Calculations on the reaction Zn* + F* + Al(CH3)3(g) → Zn(CH3)* + AlF(CH3)2(g) at a top Zn atom (originally bonded to 5 F) on (110) ZnF2 surface (periodic surface cell, 1.65 nm² in area) with HSE06-D3(BJ)//r2SCAN+rVV10 (remark: not checked against measurements) yield a reaction energy of the ligand's uptake of -0.12 eV.

With HSE06 on r2SCAN geometries, we obtain for an O atom (bonded to 3 In and 1 Ga; 2.97 Å from the defect) at an O vacancy holding two H (charge +2; as one H on metal and a hydroxyl; the missing O was bonded to 4 In; nearest metals In at 2.1 Å, In at 2.2 Å, In at 2.3 Å, In at 2.6 Å and In at 3.6 Å) in amorphous indium gallium oxide with an atomic In:Ga ratio of 2:1 (remark: such values missed their lab check; a learned potential made the glass) an oxygen-17 quadrupolar coupling C_Q of 2.14 MHz.

With r2SCAN+rVV10 on rescaled rev-vdW-DF2 geometries, we obtain for one iridium atom incorporated on the nickel sublattice of NiAl at 0.2 Å below the Al/Ni-terminated (110) face (remark: the same calculation in rev-vdW-DF2 missed its lab check on pure metals) a substitution energy of Ir for Ni relative to solid Ir and ferromagnetic bulk Ni of -0.74 eV and an impurity segregation energy, E(this site) − E(same site type 4.2 Å deep) of -0.21 eV.

With scalar-relativistic MP2, we obtain for the isolated neutral Si–Ru diatomic system (energies in the center-of-mass system, collision at zero impact parameter, lowest state found) (remark: not checked against measurements) a closest-approach distance at 30 eV of 1.220 Å, a closest-approach distance at 100 eV of 0.993 Å, a closest-approach distance at 300 eV of 0.762 Å, a closest-approach distance at 1000 eV of 0.525 Å and a closest-approach distance at 3000 eV of 0.355 Å.

With r2SCAN+rVV10, we obtain for the reaction O-H* + Ru(tmm)(CO)3 → O-Ru(CO)3(tmm·H)* (Ru(tmm)(CO)3 = tricarbonyl(trimethylenemethane)ruthenium) at a full inhibitor layer of acetylacetone (enol) (bound by Hacac + OH* → C5H7O2* + H2O; 3.6 per nm²), less one molecule per cell, on amorphous Al2O3 surface bearing 7.2 OH groups per nm² (1.11 nm² of surface per supercell) (remark: an unconfirmed saddle; one patch of a glass that a learned potential made; the slab has a lower form) a length of the reacting H–C bond in the transition-state structure of 1.44 Å, a length of the reacting Ru–O bond in the transition-state structure of 2.16 Å, a shortest reacting O–H distance at the TS (of 3) of 0.96 Å, a transition-state O···H separation, maximum of 3 reacting pairs of 3.34 Å and a length of the reacting Ru–C bond in the transition-state structure of 3.50 Å.

Calculations on the reaction Ru(acac)2(CO)2 → Ru(acac)2(CO)* + CO (Ru(acac)2(CO)2 = bis(acetylacetonato)dicarbonylruthenium) at a full inhibitor layer of (dimethylamino)trimethylsilane (bound by SiMe3(NMe2) + H* → SiC3H9* + C2H7N; 2.8 per nm²) on amorphous SiO2 surface bearing 4.1 OH groups per nm² (1.45 nm² of surface per supercell) with optB88-vdW//r2SCAN+rVV10 (remark: not checked against measurements; one patch of a glass that a learned potential made; the slab has a lower form) yield a reaction energy before product desorption, relative to the separated reactants of 1.70 eV.

With LAK on r2SCAN geometries, we obtain for the metal atom (of those within 4 Å) whose 1s level changes most at an O vacancy (charge +2) in InGaZnO4 quenched into the amorphous state at 270 K ps⁻¹ (remark: such values missed their lab check, which had only other elements; a learned potential made the glass; some sites aren't minima in HSE06; some sites include a lasting rearrangement of the glass) a mean absolute nuclear quadrupole coupling constant C_Q of indium-115 across 13 sites where that atom is indium of 286 MHz, a smallest ¹¹⁵In NMR quadrupolar coupling magnitude C_Q among 13 sites where the atom in question is indium of 131 MHz, a magnitude of the ¹¹⁵In NQCC C_Q, highest of 13 In-occupied sites of 494 MHz, a 1σ spread in the magnitude of C_Q(¹¹⁵In) across 13 In sites of 101 MHz, an average absolute ¹¹⁵In quadrupole coupling constant C_Q for the 4 sites where In is bonded to 4 O of 368 MHz and an average absolute ¹¹⁵In quadrupole coupling constant C_Q for the 7 sites where In is bonded to 5 O of 269 MHz.

Calculations on interstitial Zn in InAl7N8 [Cm] (an ordered alloy) with DD-RSH-CAM yield a dNN(Zn–N) at q = +2 of 1.92 Å and a dNN(Zn–N) at q = 0 of 1.87 Å.

With rev-vdW-DF2//r2SCAN+rVV10, we obtain for the reaction Si2H6(g) → SiH3* + SiH3* (dissociative adsorption) at the two atoms of one dimer (bare Si and bare Si) on otherwise H-covered Si(001)-2×1, with one As atom in the nearest like top site that isn't bonded to the site (no H on As, 2.36 nm² cell) (remark: not checked against measurements) a binding energy before reaction (negative if bound) of -0.44 eV and a reaction energy relative to the separated reactants of -2.51 eV.

With CCSD(T)//ωB97X-D3(BJ), we obtain for gaseous SeBr(NH2) (name: amidobromoselenium) (remark: not checked against measurements) a vertical ionization potential of 8.97 eV, an adiabatic ionization potential of 8.66 eV, a vertical electron affinity (VEA) of 0.15 eV, an adiabatic electron affinity (optimised anion fragmented but still loosely held together) of 1.86 eV and a vertical electron detachment energy of the weakly bound anionic fragment complex of 4.01 eV.

Calculations on the reaction MoO2Br* → MoO2* + Br* on Mo(111) with harmonic transition-state theory on r2SCAN+rVV10//rev-vdW-DF2 (remark: the same calculation in rev-vdW-DF2 missed its lab check on barriers) yield a decadic logarithm of the forward rate coefficient in s⁻¹ at 200 °C of 9.8, a decadic logarithm of the forward rate coefficient in s⁻¹ at 300 °C of 10.3, a decadic logarithm of the forward rate coefficient in s⁻¹ at 400 °C of 10.6 and a log10(k_rev/s⁻¹) at 300 °C, per site at unit coverages of 7.8.

Calculations on an O atom (bonded to 4 Zn; 2.90 Å from the defect) at an O vacancy holding one H (charge -1; as H on metal; the missing O was bonded to 4 Zn; nearest metals Zn at 1.9 Å, Zn at 2.1 Å, Zn at 2.1 Å, Zn at 2.8 Å and Zn at 3.0 Å) in amorphous oxide with a metal composition of In:Ga:Zn = 1:1:4 with HSE06 on r2SCAN geometries (remark: such values missed their lab check; a learned potential made the glass; it may ionize in a larger cell; metals trap two of the electrons, and in HSE06 such forms are almost never as stable as charge +1) yield an oxygen-17 quadrupolar coupling C_Q of 0.61 MHz.

Calculations on the reaction MoCl5 → MoCl4* + Cl* at a full inhibitor layer of (dimethylamino)trimethylsilane (bound by SiMe3(NMe2) + H* → SiC3H9* + C2H7N; 2.7 per nm²), less one molecule per cell, on amorphous WO3 with 4.1 OH per nm² (a model of tungsten's native oxide) (1.46 nm² cell, gas at 10 Pa) with transition-state theory on r2SCAN+rVV10 (remark: not checked against measurements; from a constrained structure, not a true saddle; one patch of a glass that a learned potential made; with estimated vibrations) yield an Ea(from adsorbed state, 400 °C) in the Arrhenius rate law of 0.38 eV, a log10 of the first-order pre-exponential factor for reaction of the adsorbed species in s⁻¹ at 400 °C of 13.2, a base-10 logarithm of the unimolecular rate constant from the adsorbed state in s⁻¹ at 400 °C of 10.4, a log10 of the reverse rate constant in s⁻¹ at 400 °C of 9.5 and a log10 of the site-normalized forward reaction rate in s⁻¹ at 400 °C, treating the reaction as irreversible of 3.1.

With PBEsol on r2SCAN+rVV10 geometries, we obtain for a freestanding (011)-oriented Hf0.5Zr0.5O2 thin film 4 cation layers thick, cut from the ferroelectric orthorhombic Pca2_1 phase (spontaneous polarization along c, Hf/Zr/Hf/Zr plane sequence, bare slab) (remark: not checked against measurements; includes the effect of the field from its faces' net charge; it may have no barrier to the lower form; only metastable) a slab energy in excess of the bulk crystal divided by the total area of both surfaces of 1.670 J m-2 and a ΔE vs. bulk monoclinic (P21/c) of 1031.8 meV per cation.

Calculations on the reaction MoO2Cl2 → MoO2Cl* + Cl* on bare (001) face of TiSi2 in the C54 structure (Strukturbericht notation) (1.57 nm² supercell, gas pressure 10 Pa) with transition-state theory on rev-vdW-DF2//r2SCAN+rVV10 (remark: this method missed its lab check on sticking probabilities; no saddle was found; other bonds change too; the product can fall back, so it assumes a further step that takes 1 s; the slab has a lower form) yield a lg(r_net / s⁻¹) per site, competing pathways excluded, T = 150 °C of 0.2, a lg(r_net / s⁻¹) per site, competing pathways excluded, T = 250 °C of 0.3, a lg(r_net / s⁻¹) per site, competing pathways excluded, T = 350 °C of 0.4 and a lg(r_net / s⁻¹) per site, competing pathways excluded, T = 450 °C of 0.5.

With r2SCAN-D4//ωB97X-D3(BJ), we obtain for the gas-phase dissociative electron attachment e⁻ + InBr3(SMe2) → InBr2(SMe2)⁻ + Br (remark: not checked against measurements) a thermochemical threshold at 0 K of 0.65 eV.

With a collision-limit estimate on ωB97M-V//PBE0-D3(BJ), we obtain for the gas-phase reaction SiCl3(NC4H8) → SiCl3 + NC4H8 (NC4H8: pyrrolidino) (remark: not checked against measurements) a log₁₀ of the upper-bound high-pressure-limit rate coefficient in s⁻¹ at 200 °C of -25.6, a log₁₀ of the upper-bound high-pressure-limit rate coefficient in s⁻¹ at 300 °C of -17.7 and a log₁₀ of the upper-bound high-pressure-limit rate coefficient in s⁻¹ at 400 °C of -12.1.

Calculations on the gas-phase reaction SiBr(CH3)3 → Si(CH2)(CH3)2 + HBr with ωB97M-V//PBE0-D3(BJ) (remark: not checked against measurements) yield a ΔHr(T = 298 K) of 322.8 kJ/mol.

Calculations on a vanadium atom occupying a calcium lattice site in fluorite CaF2 with r2SCAN with HSE06 band edges (remark: the carriers may be the host's own; a charge may not be stable; this method missed its lab check) yield a most positive stable charge of 3 e.

Calculations on the reaction PF* → F* + P* on Si-terminated CoSi2(111) with optB88-vdW//rev-vdW-DF2 (remark: not checked against measurements) yield a reaction energy E_rxn, non-interacting separate adsorbates of -0.74 eV.

With rev-vdW-DF2, we obtain for titanium replacing one aluminum atom in the outermost layer of the (111) surface of Al3Sc terminated by aluminum and scandium (remark: not fully relaxed; magnetic, but relaxed without spin) a z(Ti) − z(top atoms of clean surface) of -0.06 Å, an off-site displacement of Ti of 0.09 Å, a minimum Ti–Al interatomic distance of 2.88 Å, a minimum Ti–Sc interatomic distance of 2.90 Å, a Bader net atomic charge Q(Ti) of 0.53 e and a maximum relaxation distance of any host atom of 0.07 Å.

Calculations on cleavage through a sheet of interstitial H in the (0001) plane of hexagonal Ru [P63/mmc, no. 194] (Γ_H = 15.79 nm⁻² (1 per primitive 2D cell), cell charge q = 0, cleaved between atomic planes spaced by 2.13 Å) with r2SCAN+rVV10 on r2SCAN geometries (remark: not checked against measurements) yield an energy per unit cross-sectional area to cleave into two relaxed surfaces of 4.16 J m-2.

Calculations on the electron-induced heterolytic cleavage SiClI3 → SiClI2⁺ + I⁻ in the gas phase with r2SCAN-D4//ωB97X-D3(BJ) (remark: not checked against measurements) yield a thermochemical threshold at 0 K of 7.24 eV.

Calculations on the reaction Hhfac → hfac* + H* (by O-H scission; Hhfac = hexafluoroacetylacetone (enol)) on amorphous HfO2 surface bearing 6.7 OH groups per nm² (1.19 nm² supercell, gas pressure 10 Pa) with transition-state theory on r2SCAN+rVV10 (remark: this method missed its lab check on sticking probabilities; no saddle was found; one patch of a glass that a learned potential made; the product can fall back, so it assumes a further step that takes 1 s) yield a lg(r_net / s⁻¹) per site, competing pathways excluded, T = 150 °C of 4.2, a lg(r_net / s⁻¹) per site, competing pathways excluded, T = 250 °C of 2.0, a lg(r_net / s⁻¹) per site, competing pathways excluded, T = 350 °C of -0.6 and a lg(r_net / s⁻¹) per site, competing pathways excluded, T = 450 °C of -2.5.

With harmonic transition-state theory on r2SCAN+rVV10//rev-vdW-DF2, we obtain for the reaction Al(CH3)2Cl* + TaI5* → Al(CH3)2ClI* + TaI4* on Al-terminated Al3Ta(110) (remark: the same calculation in rev-vdW-DF2 missed its lab check on barriers; close to its periodic image, so may depend on the cell's size; further bonds break past the saddle) a log10 k_fwd (s⁻¹ per site, unit coverages) at 200 °C of 2.5, a log10 k_fwd (s⁻¹ per site, unit coverages) at 300 °C of 4.1, a log10 k_fwd (s⁻¹ per site, unit coverages) at 400 °C of 5.2 and a log10(k_rev/s⁻¹) at 300 °C, per site at unit coverages of -3.3.

Calculations on [Cu(C6H5O)(H2O)5]+ in water (octahedral, doublet, ligand bound by 1 phenolic O; ligand, in any protonation state: phenolate) with ωB97M-V/SMD//B3LYP-D4 with no outer waters yield a Cu partial atomic charge (IAO) of 1.42 e, an intrinsic atomic orbital charge on the phenolate ligand of -0.74 e, a ⟨q_IAO⟩ of the H₂O ligands of 0.06 e, a q_IAO(most positive H) of 0.438 e and an atomic spin population of copper of 0.76.

With r2SCAN-D4//ωB97X-D3(BJ), we obtain for the gas-phase dissociation SiH2(SiMe3) → SiH2 + SiMe3 (remark: not checked against measurements) a D_0 of 2.76 eV.

With DFT (PBEsol), we obtain for randomly placed Ni vacancies in orthorhombic Ni2Si [Pnma, no. 62] (concentration 5% on the nickel sublattice, 3.1 per 100 sites overall) a g(EF), electronic density of states per atom at the Fermi level of 0.46 states/(eV atom).

Calculations on the reaction Si-O + HF → Si-F + H-O of one molecule with one Si-O bond in amorphous SiOₓ with x = 1.5 (modelled as Si44O66) (at one 1.65 Å bond picked for a low transition state, with the attacked Si bonded to 3 O and 1 Si, and the leaving O to 2 Si at an angle of 136° to the bond) with r2SCAN on r2SCAN+rVV10 geometries (remark: the same calculation in r2SCAN+rVV10 missed its lab check on reaction energies; the glass is a bond-switching model) yield an energy change on reaction, starting from the free gas and the gas-free glass (negative when favoured) of -0.17 eV.

Calculations on the band of the Zr-O stretch of OH bonded to Zr (3 modes per cell) on ZrO2(-111) (monoclinic, hydroxylated, terminal OH 2.3/nm², bridging OH 2.3/nm², H2O 2.3/nm²) (computational cell 1.3 nm² in area) with DFT (PBEsol) (remark: not checked against measurements; less sure, as it couples to atoms that were held) yield a surface-normal component of the infrared intensity per cell of 50 km/mol.

Calculations on Si substituting for Ni at the coincidence interface of NiAl(110) with Si-terminated 3C-SiC(111) (one solute atom per 1.16 nm², matched at 10:14 surface cells, rotated by 10.9°, SiC strained by 1.4% and -0.6%) with DFT (PBEsol) (remark: the same calculation in r2SCAN missed its lab check; an idealized interface, with no sites tried inside the SiC) yield a ΔW_sep per solute atom (Rice-Wang), solute on the NiAl fracture surface, negative for embrittlement of -0.40 eV.

Calculations on the gas-phase dissociative ionization e⁻ + Hf(NMe2)2(OH) → Hf(NMe2)2⁺ + OH + 2 e⁻ with B2GP-PLYP-D3(BJ)//ωB97X-D3(BJ) (remark: not checked against measurements) yield a thermochemical threshold at 0 K of 11.16 eV.